Task: estimate the DFT (r2SCAN) result for ScRhH (space group P4/mmm).
Answer: density ρ 6.86 g cm⁻³, energy relative to the most stable decomposition products 48 meV/atom, energy of cohesion 4.71 eV/atom and electronic density of states at the Fermi level N(EF) 0.27 per eV per atom

Q: What does DFT (r2SCAN) give for Li2IrGe (space group F-43m)?
A: The density ρ is 8.94 g cm⁻³, the energy of cohesion is 4.00 eV/atom and the electronic density of states at the Fermi level N(EF) is 0.33 per eV per atom.

Q: What does r2SCAN+rVV10 give for SrCd2SbAs (space group P21/m)?
A: The density ρ is 6.09 g cm⁻³, the energy relative to the most stable decomposition products is 12 meV/atom and the energy of cohesion is 2.79 eV/atom.

Task: estimate the DFT (r2SCAN) result for TbBiNb2O8 (space group C2).
Answer: density ρ 7.36 g cm⁻³ and energy relative to the most stable decomposition products 13 meV/atom

Task: estimate the DFT (r2SCAN) result for PaGa (space group Cmcm).
Answer: density ρ 11.00 g cm⁻³, energy relative to the most stable decomposition products 107 meV/atom, energy of cohesion 4.83 eV/atom and electronic density of states at the Fermi level N(EF) 1.60 per eV per atom

Q: What does DFT (r2SCAN) give for YPd2Be3 (space group Amm2)?
A: The density ρ is 6.52 g cm⁻³, the energy of cohesion is 4.46 eV/atom and the electronic density of states at the Fermi level N(EF) is 0.464 per eV per atom.

Q: What does DFT (r2SCAN) give for LiPd2Cu (space group P4/mmm)?
A: The density ρ is 8.99 g cm⁻³, the energy of cohesion is 3.72 eV/atom and the electronic density of states at the Fermi level N(EF) is 0.278 per eV per atom.

Task: estimate the r2SCAN+rVV10 result for BiTeI (space group P3m1).
Answer: density ρ 6.68 g cm⁻³, energy relative to the most stable decomposition products -31 meV/atom and energy of cohesion 2.58 eV/atom
In experiments on BiTeI (P3m1), the density is 6.91 g/cm³ (experimental density).